Relaxed structures from a DFT study of P substituting for Si at the coincidence interface of Pnma NiSi(010) with two sheets of graphene

They can include metastable forms and reference structures, such as a clean host or a free molecule. Learned potentials proposed many of the starting structures, and made any amorphous part.

A periodic cell (Ni48PSi47), relaxed in r2SCAN+rVV10:
96
Lattice="10.1996 0 0 0 10.0119 0 0 0 11.1134" pbc="T T T"
P 0.925 0.835 0.422
Si 6.001 0.835 0.459
Si 0.905 4.174 0.473
Si 6.009 4.172 0.468
Si 0.905 7.508 0.472
Si 6.009 7.509 0.468
Ni 2.494 2.482 1.046
Ni 7.611 2.495 1.046
Ni 2.505 5.841 1.048
Ni 7.612 5.841 1.049
Ni 2.494 9.201 1.045
Ni 7.611 9.187 1.046
Ni 10.176 2.443 1.706
Ni 5.056 2.501 1.732
Ni 5.057 5.84 1.732
Ni 10.154 5.84 1.734
Ni 5.056 9.18 1.732
Ni 10.177 9.237 1.706
Si 3.471 0.835 2.336
Si 8.534 0.835 2.34
Si 3.453 4.165 2.306
Si 8.576 4.156 2.301
Si 3.453 7.517 2.306
Si 8.576 7.526 2.301
Si 6.738 2.508 3.244
Si 1.634 5.84 3.24
Si 6.743 5.84 3.238
Si 6.738 9.172 3.245
Si 1.641 2.496 3.254
Si 1.641 9.185 3.255
Ni 0.037 0.835 3.835
Ni 5.148 0.835 3.833
Ni 0.042 4.16 3.819
Ni 5.138 4.173 3.82
Ni 0.042 7.522 3.819
Ni 5.138 7.509 3.82
Ni 2.597 0.834 4.523
Ni 7.685 0.834 4.519
Ni 2.59 4.172 4.506
Ni 7.695 4.173 4.505
Ni 2.589 7.509 4.505
Ni 7.695 7.507 4.504
Si 4.194 2.507 5.094
Si 9.286 2.503 5.098
Si 4.189 5.84 5.087
Si 9.293 5.84 5.083
Si 4.194 9.173 5.094
Si 9.286 9.178 5.098
Si 0.909 0.835 6.025
Si 6.007 0.835 6.031
Si 0.91 4.17 6.019
Si 6.013 4.172 6.016
Si 0.91 7.511 6.02
Si 6.013 7.509 6.016
Ni 2.51 2.507 6.602
Ni 7.608 2.502 6.61
Ni 2.508 5.841 6.601
Ni 7.611 5.841 6.598
Ni 2.51 9.175 6.602
Ni 7.608 9.18 6.609
Ni 5.06 2.508 7.292
Ni 10.157 2.503 7.292
Ni 5.057 5.84 7.283
Ni 10.16 5.84 7.284
Ni 5.06 9.172 7.291
Ni 10.157 9.177 7.291
Si 3.46 0.835 7.868
Si 8.564 0.835 7.88
Si 3.461 4.177 7.871
Si 8.56 4.174 7.87
Si 3.46 7.505 7.871
Si 8.56 7.508 7.87
Si 1.649 2.515 8.782
Si 6.738 2.506 8.805
Si 1.637 5.84 8.801
Si 6.734 5.84 8.791
Si 1.649 9.166 8.782
Si 6.738 9.175 8.805
Ni 0.046 0.835 9.402
Ni 5.135 0.835 9.382
Ni 0.041 4.167 9.384
Ni 5.138 4.176 9.384
Ni 0.041 7.516 9.384
Ni 5.138 7.507 9.384
Ni 2.567 0.834 10.07
Ni 7.693 0.834 10.07
Ni 2.588 4.17 10.07
Ni 7.685 4.184 10.066
Ni 2.588 7.511 10.07
Ni 7.685 7.496 10.066
Si 9.268 2.515 10.634
Si 9.268 9.166 10.634
Si 4.189 2.506 10.65
Si 4.184 5.84 10.652
Si 9.295 5.841 10.651
Si 4.189 9.175 10.65

A periodic cell (C84Ni65PSi64), relaxed in r2SCAN+rVV10 with the first 58 atoms held:
214
Lattice="5.0979 5.5565 0 -10.1958 11.1131 0 0.3987 -1.5391 21.9629" pbc="T T T"
C 0.135 -0.316 16.065
C -0.919 0.656 16.063
C 1.834 1.535 16.065
C -0.594 2.065 16.065
C 0.781 2.507 16.068
C -3.021 2.595 16.069
C -1.647 3.036 16.068
C 3.533 3.387 16.069
C 1.106 3.917 16.067
C -1.322 4.446 16.077
C 2.48 4.359 16.07
C 0.053 4.889 16.073
C -3.749 4.976 16.093
C -2.375 5.417 16.093
C 2.805 5.77 16.07
C -4.802 5.947 16.101
C 0.378 6.3 16.075
C 1.752 6.742 16.068
C -2.049 6.828 16.102
C -0.675 7.27 16.094
C -4.477 7.357 16.11
C -3.103 7.799 16.105
C -6.905 7.886 16.104
C -5.531 8.328 16.111
C -0.35 8.68 16.095
C -7.959 8.858 16.09
C 1.024 9.122 16.084
C -2.778 9.209 16.11
C -5.206 9.739 16.106
C -1.403 9.651 16.106
C -3.831 10.181 16.111
C -7.634 10.268 16.077
C -6.26 10.71 16.086
C -1.078 11.061 16.106
C -8.687 11.239 16.065
C -3.506 11.59 16.111
C -2.132 12.033 16.112
C -5.935 12.12 16.08
C -4.56 12.562 16.097
C -6.988 13.09 16.068
C -4.235 13.972 16.084
C -5.289 14.943 16.072
Si -0.189 -0.457 19.531
Si -2.741 3.088 19.543
Si 2.358 3.109 19.535
Si -5.304 5.098 19.546
Si -0.199 5.089 19.543
Si -2.754 8.647 19.548
Si -7.851 8.66 19.534
Si -5.306 10.656 19.54
Ni 0.627 1.664 19.604
Ni -1.927 6.532 19.612
Ni 3.173 6.527 19.611
Ni -4.482 7.213 19.619
Ni 0.625 7.204 19.621
Ni -7.029 12.102 19.615
Ni -1.935 12.096 19.614
Ni -4.481 12.772 19.607
Si -3.163 4.695 0.848
Si -5.726 6.564 0.839
Si -8.278 10.277 0.85
Si -3.178 10.253 0.838
Si -5.729 12.135 0.839
Si -0.616 1.012 0.855
Ni -2.298 2.51 0.881
Ni 0.252 3.207 0.887
Si 1.932 4.72 0.859
Si -0.614 6.553 0.854
Ni -7.409 8.076 0.879
Ni -2.3 8.06 0.871
Ni 0.253 8.747 0.879
Ni -4.859 8.755 0.873
Ni -7.406 13.639 0.886
Ni -4.857 14.325 0.874
Si 1.194 1.943 2.545
Si -1.344 3.78 2.538
Ni -4.766 5.283 2.511
Ni 0.34 5.292 2.541
Ni -2.212 5.963 2.523
Ni 2.895 5.982 2.547
Si -3.908 7.459 2.501
Si 1.209 7.476 2.533
Si -1.355 9.341 2.511
Si -6.465 9.369 2.512
Ni -9.865 10.87 2.538
Ni -4.776 10.864 2.51
Ni -7.32 11.55 2.525
Ni -2.229 11.53 2.503
Si -3.917 13.048 2.52
Si -6.453 14.918 2.533
Ni -7.416 8.085 4.147
Ni -2.321 8.053 4.149
Ni -4.867 8.746 4.146
Si -3.188 10.238 4.143
Si -0.614 1.011 4.229
Ni -2.291 2.517 4.213
Ni 0.253 3.208 4.211
Si -3.165 4.69 4.183
Si 1.945 4.726 4.227
Si -5.734 6.56 4.157
Si -0.621 6.558 4.194
Ni 0.244 8.743 4.174
Si -8.279 10.289 4.2
Si -5.719 12.148 4.177
Ni -7.4 13.658 4.203
Ni -4.862 14.335 4.187
Ni -4.784 5.267 5.806
Ni -2.237 5.967 5.83
Si -3.942 7.462 5.83
Si -1.389 9.322 5.818
Si -6.429 9.377 5.791
Ni -4.766 10.871 5.825
Ni -2.257 11.518 5.764
Ni -7.3 11.576 5.837
Si 1.214 1.978 5.91
Si -1.347 3.782 5.915
Si 3.772 3.771 5.932
Ni 0.337 5.289 5.854
Ni 2.882 5.991 5.919
Si 1.222 7.51 5.869
Ni -9.868 10.882 5.893
Si -3.909 13.071 5.858
Si -5.873 6.476 7.409
Ni -2.38 8.049 7.447
Ni -7.394 8.134 7.385
Ni 0.215 8.792 7.444
Si -3.186 10.204 7.439
Si -0.626 6.607 7.458
Ni -4.883 8.688 7.533
Si -8.217 10.265 7.489
Si -5.69 12.134 7.521
Si -0.614 1.082 7.569
Ni 2.802 2.531 7.619
Ni -2.323 2.622 7.622
Ni 0.259 3.188 7.633
Si 1.909 4.705 7.577
Si -3.237 4.825 7.607
Ni -4.8 14.323 7.556
Ni 0.442 -0.208 9.004
Ni -5.059 5.191 9.028
Ni 0.344 5.381 9.046
Ni 2.865 6.069 9.033
Si -1.406 4.029 9.145
Ni -2.129 6.211 9.135
Ni -4.613 10.896 9.082
Ni -7.292 11.519 9.087
Si 3.751 4.039 9.163
Si -4.054 7.272 9.158
Si 1.098 7.498 9.205
Si -6.424 9.469 9.201
P 1.222 1.834 9.3
Si -3.484 12.965 9.263
Si -1.13 8.524 9.404
Ni -6.322 7.276 9.518
Si -2.236 10.753 9.602
Ni -5.621 13.179 9.606
C 0.171 -0.4 12.673
C 0.496 1.01 12.677
C -1.932 1.539 12.68
C 1.87 1.452 12.681
C -0.557 1.981 12.677
C 2.193 2.862 12.674
C 3.567 3.306 12.668
C -0.233 3.391 12.685
C 1.141 3.833 12.677
C -2.661 3.92 12.714
C -1.286 4.362 12.705
C 3.893 4.715 12.671
C -3.712 4.892 12.738
C 1.465 5.243 12.68
C 2.841 5.686 12.673
C -0.961 5.772 12.72
C 0.413 6.214 12.706
C -2.014 6.743 12.743
C 0.738 7.624 12.721
C 2.113 8.067 12.703
C -6.543 9.213 12.734
C -8.971 9.742 12.688
C -5.168 9.655 12.744
C -7.596 10.184 12.704
C -4.844 11.065 12.73
C -7.274 11.594 12.688
C -5.898 12.035 12.69
C -3.145 12.917 12.741
C -5.573 13.446 12.668
C -4.196 13.889 12.699
C -3.388 6.301 12.751
C -5.814 6.831 12.767
C -4.44 7.273 12.765
C -6.867 7.803 12.751
C -1.69 8.153 12.76
C -0.314 8.596 12.75
C -4.116 8.683 12.762
C -2.742 9.124 12.773
C 0.01 10.006 12.755
C -2.417 10.536 12.772
C -1.041 10.978 12.775
C -3.471 11.508 12.757
Si -0.927 2.232 21.148
Si -3.484 5.944 21.145
Si -6.043 7.802 21.149
Si -0.933 7.793 21.149
Si -3.49 11.513 21.147
Si 1.609 0.406 21.152
Ni -4.371 3.762 21.156
Ni 0.731 3.763 21.159
Ni -1.82 4.417 21.161
Ni 3.284 4.428 21.159
Si 1.618 5.943 21.152
Ni -9.471 9.332 21.156
Ni -4.381 9.327 21.155
Ni -6.927 9.988 21.155
Ni -1.829 9.981 21.159
Si -6.034 13.36 21.15

A periodic cell (C84Ni65PSi64), relaxed in r2SCAN+rVV10 with the first 58 atoms held:
214
Lattice="5.0979 5.5565 0 -10.1958 11.1131 0 0.3987 -1.5391 21.9629" pbc="T T T"
C 0.135 -0.316 16.065
C -0.919 0.656 16.063
C 1.834 1.535 16.065
C -0.594 2.065 16.065
C 0.781 2.507 16.068
C -3.021 2.595 16.069
C -1.647 3.036 16.068
C 3.533 3.387 16.069
C 1.106 3.917 16.067
C -1.322 4.446 16.077
C 2.48 4.359 16.07
C 0.053 4.889 16.073
C -3.749 4.976 16.093
C -2.375 5.417 16.093
C 2.805 5.77 16.07
C -4.802 5.947 16.101
C 0.378 6.3 16.075
C 1.752 6.742 16.068
C -2.049 6.828 16.102
C -0.675 7.27 16.094
C -4.477 7.357 16.11
C -3.103 7.799 16.105
C -6.905 7.886 16.104
C -5.531 8.328 16.111
C -0.35 8.68 16.095
C -7.959 8.858 16.09
C 1.024 9.122 16.084
C -2.778 9.209 16.11
C -5.206 9.739 16.106
C -1.403 9.651 16.106
C -3.831 10.181 16.111
C -7.634 10.268 16.077
C -6.26 10.71 16.086
C -1.078 11.061 16.106
C -8.687 11.239 16.065
C -3.506 11.59 16.111
C -2.132 12.033 16.112
C -5.935 12.12 16.08
C -4.56 12.562 16.097
C -6.988 13.09 16.068
C -4.235 13.972 16.084
C -5.289 14.943 16.072
Si -0.189 -0.457 19.531
Si -2.741 3.088 19.543
Si 2.358 3.109 19.535
Si -5.304 5.098 19.546
Si -0.199 5.089 19.543
Si -2.754 8.647 19.548
Si -7.851 8.66 19.534
Si -5.306 10.656 19.54
Ni 0.627 1.664 19.604
Ni -1.927 6.532 19.612
Ni 3.173 6.527 19.611
Ni -4.482 7.213 19.619
Ni 0.625 7.204 19.621
Ni -7.029 12.102 19.615
Ni -1.935 12.096 19.614
Ni -4.481 12.772 19.607
Si -3.167 4.692 0.843
Si -5.725 6.563 0.838
Si -3.176 10.253 0.838
Si -5.731 12.132 0.841
Si -0.613 1.01 0.858
Ni -2.298 2.507 0.882
Ni 0.252 3.205 0.886
Si 1.931 4.715 0.856
Si -0.613 6.554 0.851
Ni -7.407 8.076 0.878
Ni -2.301 8.061 0.87
Ni 0.25 8.746 0.873
Ni -4.857 8.754 0.872
Si -8.277 10.278 0.853
Ni -7.405 13.636 0.885
Ni -4.855 14.324 0.879
Si 1.197 1.941 2.546
Si -1.343 3.783 2.532
Ni -4.766 5.282 2.509
Ni 0.34 5.29 2.539
Ni -2.214 5.963 2.512
Ni 2.89 5.977 2.542
Si -3.907 7.459 2.502
Si 1.199 7.473 2.529
Si -1.35 9.334 2.515
Si -6.461 9.367 2.512
Ni -9.864 10.868 2.542
Ni -4.772 10.861 2.508
Ni -7.319 11.548 2.533
Ni -2.225 11.527 2.506
Si -3.911 13.042 2.516
Si -6.457 14.912 2.536
Ni -7.409 8.086 4.149
Ni -4.863 8.743 4.149
Si -3.185 10.233 4.144
Si -0.616 1.01 4.225
Ni -2.299 2.509 4.187
Ni 0.25 3.201 4.212
Si -3.167 4.691 4.176
Si 1.94 4.722 4.223
Si -5.728 6.555 4.161
Si -0.625 6.555 4.19
Ni -2.32 8.047 4.155
Ni 0.245 8.74 4.182
Si -8.275 10.291 4.208
Si -5.718 12.147 4.178
Ni -7.404 13.655 4.219
Ni -4.855 14.333 4.172
Ni -4.778 5.263 5.815
Ni 0.326 5.28 5.837
Ni -2.238 5.951 5.839
Si -3.937 7.457 5.834
Si -1.385 9.323 5.823
Si -6.427 9.382 5.796
Ni -4.762 10.869 5.822
Ni -2.253 11.519 5.761
Si -3.901 13.075 5.849
Si 1.195 1.967 5.929
Si -1.375 3.764 5.894
Si 3.79 3.783 5.904
Ni 2.882 5.99 5.908
Si 1.235 7.511 5.874
Ni -9.865 10.884 5.893
Ni -7.299 11.576 5.856
Si -5.876 6.475 7.405
Si -0.632 6.595 7.438
Ni -2.374 8.048 7.45
Ni -7.389 8.138 7.385
Si -3.18 10.204 7.441
Si 1.89 4.677 7.543
Ni -4.875 8.688 7.534
Ni 0.224 8.78 7.453
Si -8.217 10.272 7.519
Si -5.651 12.133 7.522
Ni -4.794 14.326 7.536
Si -0.661 1.034 7.599
Ni 2.841 2.528 7.57
Ni 0.206 3.186 7.611
Si -3.191 4.786 7.627
Ni -2.333 2.621 7.655
Ni -5.036 5.193 9.008
Ni 0.295 5.306 9.016
Ni 2.79 6.028 9.043
Ni 0.423 -0.267 9.06
Si 1.24 1.817 9.149
Ni -2.107 6.159 9.123
Si -4.019 7.261 9.134
Ni -4.588 10.911 9.102
Ni -7.226 11.506 9.088
Si 3.694 4.019 9.164
Si 1.034 7.438 9.221
Si -6.393 9.464 9.215
P -1.419 3.997 9.257
Si -3.459 12.99 9.277
Si -1.133 8.539 9.401
Ni -6.291 7.276 9.513
Si -2.216 10.763 9.595
Ni -5.598 13.202 9.602
C 0.172 -0.307 12.676
C 0.496 1.102 12.678
C 1.871 1.545 12.682
C -1.931 1.632 12.682
C -0.556 2.074 12.68
C 2.195 2.955 12.677
C 3.57 3.398 12.676
C -0.232 3.484 12.691
C 1.142 3.926 12.682
C -2.659 4.013 12.719
C -1.284 4.455 12.713
C 3.895 4.807 12.676
C -3.711 4.984 12.74
C 1.467 5.336 12.686
C 2.842 5.779 12.676
C -0.96 5.864 12.723
C 0.415 6.307 12.71
C -2.012 6.835 12.746
C 0.74 7.717 12.724
C 2.114 8.16 12.706
C -6.542 9.305 12.737
C -5.167 9.747 12.747
C -8.97 9.834 12.692
C -7.595 10.276 12.707
C -4.843 11.156 12.735
C -7.272 11.686 12.692
C -5.896 12.127 12.696
C -3.144 13.009 12.746
C -5.572 13.539 12.678
C -4.195 13.982 12.706
C -3.387 6.393 12.753
C -5.813 6.923 12.768
C -4.439 7.365 12.766
C -6.866 7.895 12.754
C -1.688 8.245 12.763
C -0.313 8.688 12.752
C -4.115 8.775 12.764
C -2.741 9.216 12.775
C 0.012 10.098 12.756
C -2.416 10.627 12.775
C -1.04 11.07 12.776
C -3.469 11.6 12.761
Si -0.927 2.23 21.149
Si -3.484 5.944 21.144
Si 1.619 5.941 21.149
Si -6.043 7.803 21.149
Si -0.936 7.794 21.147
Si -3.491 11.513 21.148
Si 1.61 0.405 21.151
Ni -4.372 3.761 21.154
Ni 0.73 3.761 21.156
Ni -1.82 4.417 21.161
Ni 3.285 4.426 21.162
Ni -9.471 9.331 21.158
Ni -4.381 9.328 21.156
Ni -6.926 9.987 21.154
Ni -1.828 9.981 21.158
Si -6.033 13.358 21.152

A periodic cell (C84Ni65PSi64), relaxed in r2SCAN+rVV10 with the first 58 atoms held:
214
Lattice="5.0979 5.5565 0 -10.1958 11.1131 0 0.3987 -1.5391 21.9629" pbc="T T T"
C 0.135 -0.316 16.065
C -0.919 0.656 16.063
C 1.834 1.535 16.065
C -0.594 2.065 16.065
C 0.781 2.507 16.068
C -3.021 2.595 16.069
C -1.647 3.036 16.068
C 3.533 3.387 16.069
C 1.106 3.917 16.067
C -1.322 4.446 16.077
C 2.48 4.359 16.07
C 0.053 4.889 16.073
C -3.749 4.976 16.093
C -2.375 5.417 16.093
C 2.805 5.77 16.07
C -4.802 5.947 16.101
C 0.378 6.3 16.075
C 1.752 6.742 16.068
C -2.049 6.828 16.102
C -0.675 7.27 16.094
C -4.477 7.357 16.11
C -3.103 7.799 16.105
C -6.905 7.886 16.104
C -5.531 8.328 16.111
C -0.35 8.68 16.095
C -7.959 8.858 16.09
C 1.024 9.122 16.084
C -2.778 9.209 16.11
C -5.206 9.739 16.106
C -1.403 9.651 16.106
C -3.831 10.181 16.111
C -7.634 10.268 16.077
C -6.26 10.71 16.086
C -1.078 11.061 16.106
C -8.687 11.239 16.065
C -3.506 11.59 16.111
C -2.132 12.033 16.112
C -5.935 12.12 16.08
C -4.56 12.562 16.097
C -6.988 13.09 16.068
C -4.235 13.972 16.084
C -5.289 14.943 16.072
Si -0.189 -0.457 19.531
Si -2.741 3.088 19.543
Si 2.358 3.109 19.535
Si -5.304 5.098 19.546
Si -0.199 5.089 19.543
Si -2.754 8.647 19.548
Si -7.851 8.66 19.534
Si -5.306 10.656 19.54
Ni 0.627 1.664 19.604
Ni -1.927 6.532 19.612
Ni 3.173 6.527 19.611
Ni -4.482 7.213 19.619
Ni 0.625 7.204 19.621
Ni -7.029 12.102 19.615
Ni -1.935 12.096 19.614
Ni -4.481 12.772 19.607
Si -3.166 4.694 0.847
Si -5.726 6.561 0.839
Si -8.274 10.275 0.849
Si -3.175 10.253 0.837
Si -5.729 12.133 0.838
Si -0.614 1.015 0.853
Ni -2.3 2.509 0.882
Ni 0.249 3.207 0.881
Si 1.927 4.717 0.853
Si -0.616 6.552 0.853
Ni -7.406 8.074 0.876
Ni -2.302 8.059 0.871
Ni 0.25 8.746 0.876
Ni -4.856 8.753 0.87
Ni -7.405 13.637 0.883
Ni -4.853 14.324 0.875
Si 1.191 1.946 2.542
Si -1.341 3.778 2.538
Ni -4.768 5.282 2.512
Ni 0.336 5.291 2.541
Ni -2.216 5.961 2.522
Ni 2.891 5.982 2.535
Si -3.91 7.459 2.503
Si 1.2 7.475 2.529
Si -1.357 9.336 2.514
Si -6.461 9.365 2.511
Ni -9.861 10.871 2.533
Ni -4.772 10.86 2.505
Ni -7.319 11.548 2.524
Ni -2.225 11.527 2.509
Si -3.908 13.04 2.511
Si -6.452 14.92 2.523
Si -3.19 10.236 4.149
Si -0.61 1.018 4.213
Ni -2.298 2.512 4.2
Ni 0.252 3.203 4.227
Si -3.172 4.689 4.182
Si 1.94 4.718 4.209
Si -5.734 6.557 4.163
Si -0.628 6.556 4.192
Ni -7.411 8.087 4.153
Ni -2.325 8.051 4.157
Ni -4.867 8.743 4.151
Ni 0.238 8.742 4.175
Si -8.268 10.291 4.202
Si -5.715 12.144 4.173
Ni -7.399 13.65 4.187
Ni -4.851 14.333 4.159
Ni -4.787 5.262 5.815
Ni 0.332 5.285 5.843
Ni -2.244 5.96 5.836
Si -3.945 7.461 5.841
Si -1.391 9.317 5.828
Si -6.425 9.375 5.804
Ni -4.766 10.872 5.833
Ni -2.26 11.516 5.771
Si -3.909 13.076 5.85
Si 1.234 1.966 5.916
Si -1.37 3.781 5.905
Si 3.782 3.777 5.878
Ni 2.882 5.989 5.885
Si 1.215 7.5 5.86
Ni -9.859 10.88 5.862
Ni -7.289 11.576 5.857
Si -5.879 6.473 7.413
Ni -7.399 8.137 7.39
Si -0.653 1.048 7.539
Si 1.939 4.699 7.547
Si -0.627 6.585 7.46
Ni -2.375 8.04 7.461
Ni 0.216 8.772 7.451
Si -3.187 10.2 7.454
Si -8.236 10.275 7.513
Si -5.668 12.135 7.531
Ni -4.81 14.332 7.509
Ni -2.336 2.591 7.616
Ni 2.847 2.566 7.607
Ni 0.254 3.194 7.582
Si -3.236 4.802 7.613
Ni -4.883 8.685 7.554
Ni 0.353 -0.279 9.034
Ni -5.058 5.184 9.027
Ni 0.361 5.33 9.024
Ni 2.864 6.02 9.078
Ni -2.117 6.173 9.133
Ni -4.599 10.917 9.111
Ni -7.271 11.515 9.087
Si 1.189 1.816 9.151
Si -1.393 3.98 9.151
Si -4.035 7.253 9.158
Si 1.091 7.456 9.21
Si -6.418 9.473 9.206
P 3.691 4.026 9.26
Si -3.475 12.976 9.275
Si -1.119 8.522 9.41
Ni -6.305 7.282 9.517
Si -2.226 10.757 9.609
Ni -5.616 13.242 9.576
C 0.148 -0.358 12.692
C 0.472 1.052 12.69
C 1.847 1.494 12.696
C -1.956 1.581 12.691
C -0.58 2.023 12.689
C 2.171 2.905 12.693
C 3.545 3.348 12.7
C -0.256 3.433 12.696
C 1.118 3.876 12.691
C -2.684 3.963 12.721
C -1.309 4.405 12.714
C 3.87 4.756 12.695
C -3.736 4.934 12.743
C 1.442 5.286 12.694
C 2.818 5.728 12.689
C -0.985 5.814 12.727
C 0.39 6.257 12.716
C -2.037 6.785 12.749
C 0.715 7.667 12.729
C 2.09 8.109 12.712
C -6.566 9.255 12.745
C -8.995 9.784 12.707
C -7.62 10.226 12.718
C -4.868 11.107 12.745
C -7.296 11.636 12.706
C -5.921 12.078 12.714
C -5.597 13.489 12.703
C -4.22 13.931 12.723
C -3.412 6.343 12.756
C -5.838 6.873 12.773
C -4.463 7.315 12.77
C -6.891 7.845 12.761
C -1.713 8.195 12.766
C -0.337 8.638 12.756
C -4.139 8.725 12.769
C -2.765 9.166 12.779
C -5.192 9.697 12.754
C -0.013 10.048 12.76
C -2.441 10.578 12.779
C -1.064 11.02 12.78
C -3.494 11.551 12.769
C -3.169 12.959 12.755
Si 1.609 0.405 21.149
Si -0.929 2.231 21.148
Si -3.485 5.942 21.143
Si 1.618 5.942 21.15
Si -6.043 7.802 21.148
Si -0.935 7.793 21.148
Si -3.489 11.511 21.146
Ni -4.371 3.761 21.155
Ni 0.729 3.762 21.155
Ni -1.82 4.417 21.163
Ni 3.284 4.428 21.161
Ni -9.47 9.332 21.158
Ni -4.38 9.326 21.155
Ni -6.926 9.988 21.154
Ni -1.828 9.98 21.155
Si -6.033 13.36 21.15

A periodic cell (C84Ni65PSi64), relaxed in r2SCAN+rVV10 with the first 58 atoms held:
214
Lattice="5.0979 5.5565 0 -10.1958 11.1131 0 0.3987 -1.5391 21.9629" pbc="T T T"
C 0.135 -0.316 16.065
C -0.919 0.656 16.063
C 1.834 1.535 16.065
C -0.594 2.065 16.065
C 0.781 2.507 16.068
C -3.021 2.595 16.069
C -1.647 3.036 16.068
C 3.533 3.387 16.069
C 1.106 3.917 16.067
C -1.322 4.446 16.077
C 2.48 4.359 16.07
C 0.053 4.889 16.073
C -3.749 4.976 16.093
C -2.375 5.417 16.093
C 2.805 5.77 16.07
C -4.802 5.947 16.101
C 0.378 6.3 16.075
C 1.752 6.742 16.068
C -2.049 6.828 16.102
C -0.675 7.27 16.094
C -4.477 7.357 16.11
C -3.103 7.799 16.105
C -6.905 7.886 16.104
C -5.531 8.328 16.111
C -0.35 8.68 16.095
C -7.959 8.858 16.09
C 1.024 9.122 16.084
C -2.778 9.209 16.11
C -5.206 9.739 16.106
C -1.403 9.651 16.106
C -3.831 10.181 16.111
C -7.634 10.268 16.077
C -6.26 10.71 16.086
C -1.078 11.061 16.106
C -8.687 11.239 16.065
C -3.506 11.59 16.111
C -2.132 12.033 16.112
C -5.935 12.12 16.08
C -4.56 12.562 16.097
C -6.988 13.09 16.068
C -4.235 13.972 16.084
C -5.289 14.943 16.072
Si -0.189 -0.457 19.531
Si -2.741 3.088 19.543
Si 2.358 3.109 19.535
Si -5.304 5.098 19.546
Si -0.199 5.089 19.543
Si -2.754 8.647 19.548
Si -7.851 8.66 19.534
Si -5.306 10.656 19.54
Ni 0.627 1.664 19.604
Ni -1.927 6.532 19.612
Ni 3.173 6.527 19.611
Ni -4.482 7.213 19.619
Ni 0.625 7.204 19.621
Ni -7.029 12.102 19.615
Ni -1.935 12.096 19.614
Ni -4.481 12.772 19.607
Si -3.162 4.696 0.848
Si -5.727 6.565 0.837
Si -3.175 10.254 0.838
Si -5.731 12.136 0.839
Si -0.612 1.013 0.857
Ni -2.297 2.509 0.88
Ni 0.251 3.207 0.887
Si 1.93 4.719 0.857
Si -0.618 6.551 0.851
Ni -7.407 8.078 0.877
Ni -2.302 8.06 0.866
Ni 0.252 8.747 0.874
Ni -4.857 8.755 0.871
Si -8.277 10.28 0.853
Ni -7.406 13.639 0.887
Ni -4.855 14.327 0.877
Si -1.342 3.78 2.538
Ni -4.77 5.283 2.506
Ni 0.338 5.29 2.54
Ni -2.213 5.963 2.527
Ni 2.893 5.982 2.542
Si -3.903 7.46 2.503
Si 1.204 7.472 2.523
Si -1.361 9.336 2.51
Si -6.462 9.369 2.511
Ni -9.863 10.873 2.542
Ni -4.772 10.863 2.504
Ni -2.226 11.528 2.507
Ni -7.319 11.552 2.53
Si -3.911 13.044 2.514
Si -6.453 14.918 2.534
Si 1.195 1.95 2.552
Ni -7.411 8.086 4.148
Ni -4.865 8.744 4.145
Si -3.187 10.235 4.147
Si -0.611 1.016 4.225
Ni -2.296 2.515 4.199
Ni 0.249 3.208 4.232
Si -3.171 4.688 4.178
Si 1.937 4.724 4.219
Si -5.731 6.557 4.159
Si -0.626 6.556 4.194
Ni -2.32 8.053 4.166
Ni 0.236 8.746 4.155
Si -8.271 10.291 4.205
Si -5.713 12.147 4.175
Ni -7.397 13.657 4.21
Ni -4.851 14.335 4.173
Ni -4.779 5.259 5.814
Ni -2.252 5.958 5.839
Si -3.95 7.463 5.832
Si 1.211 7.519 5.847
Si -1.37 9.315 5.835
Si -6.425 9.38 5.796
Ni -4.76 10.869 5.824
Ni -2.252 11.514 5.767
Ni -7.291 11.575 5.85
Si 1.216 1.966 5.921
Si -1.38 3.778 5.915
Si 3.793 3.791 5.896
Ni 0.324 5.292 5.856
Ni 2.879 6.004 5.889
Ni -9.859 10.888 5.891
Si -3.9 13.074 5.851
Si -5.875 6.481 7.406
Si -0.626 6.612 7.445
Ni -2.377 8.046 7.445
Ni -7.392 8.143 7.383
Si -3.184 10.201 7.447
Si 1.925 4.688 7.524
Ni -4.879 8.679 7.544
Ni 0.233 8.764 7.489
Si -8.216 10.278 7.518
Si -5.655 12.135 7.522
Ni -4.793 14.33 7.538
Si -0.656 1.056 7.579
Ni 2.849 2.54 7.566
Ni -2.355 2.613 7.635
Ni 0.239 3.203 7.603
Si -3.26 4.838 7.641
Ni 0.416 -0.243 9.047
Ni -5.14 5.166 9.044
Ni 0.361 5.378 8.998
Ni 2.809 6.059 9.039
Si -1.383 4.031 9.132
Ni -2.105 6.22 9.139
Ni -4.597 10.906 9.099
Ni -7.236 11.509 9.092
Si 1.243 1.839 9.162
Si 3.699 4.034 9.171
Si -4.064 7.228 9.158
Si -6.398 9.466 9.223
P 1.086 7.438 9.255
Si -3.491 13.001 9.259
Si -1.111 8.508 9.396
Ni -6.327 7.277 9.517
Si -2.285 10.785 9.64
Ni -5.625 13.207 9.604
C 0.165 -0.309 12.676
C 0.489 1.101 12.677
C 1.864 1.544 12.682
C -1.939 1.631 12.681
C -0.564 2.073 12.678
C 2.187 2.954 12.676
C 3.562 3.398 12.675
C -0.24 3.483 12.686
C 1.135 3.925 12.678
C -2.667 4.011 12.715
C -1.292 4.454 12.707
C 3.887 4.806 12.675
C -3.719 4.983 12.739
C 1.459 5.335 12.682
C 2.834 5.778 12.675
C -0.968 5.864 12.721
C 0.407 6.306 12.707
C -2.02 6.834 12.746
C 0.732 7.716 12.723
C 2.106 8.159 12.705
C -0.32 8.687 12.749
C -6.55 9.304 12.739
C -5.175 9.746 12.748
C -8.978 9.833 12.693
C -7.603 10.275 12.708
C -4.85 11.156 12.738
C -7.28 11.685 12.693
C -5.904 12.126 12.698
C -3.152 13.008 12.748
C -5.579 13.538 12.68
C -4.203 13.981 12.707
C -3.395 6.392 12.754
C -5.821 6.922 12.77
C -4.446 7.364 12.767
C -6.874 7.894 12.756
C -1.696 8.244 12.762
C -4.122 8.774 12.765
C -2.748 9.215 12.775
C 0.004 10.097 12.755
C -2.424 10.627 12.776
C -1.047 11.069 12.778
C -3.477 11.6 12.765
Si -0.927 2.231 21.148
Si -3.485 5.942 21.144
Si 1.619 5.941 21.15
Si -6.043 7.803 21.148
Si -0.935 7.795 21.146
Si -3.49 11.513 21.148
Si 1.61 0.407 21.152
Ni -4.37 3.762 21.158
Ni 0.731 3.762 21.157
Ni -1.82 4.417 21.158
Ni 3.286 4.427 21.161
Ni -9.471 9.332 21.158
Ni -4.381 9.328 21.157
Ni -6.927 9.988 21.156
Ni -1.829 9.981 21.156
Si -6.034 13.359 21.151
